First-principles data

InGaZnO₄ (amorphous), Ga atom (bonded to 6 O; to 5 O without the defect; 2.75 Å from the defect) at interstitial H (charge +1; as a hydroxyl; nearest metals Ga at 2.5 Å, Zn at 2.5 Å, Zn at 2.7 Å, Ga at 2.8 Å and Ga at 3.0 Å) by r2SCAN (remark: such values missed their lab check; a learned potential made the glass; includes a lasting rearrangement of the glass) -> ⁷¹Ga quadrupolar coupling constant C_Q 18.6 MHz, η (EFG) 0.48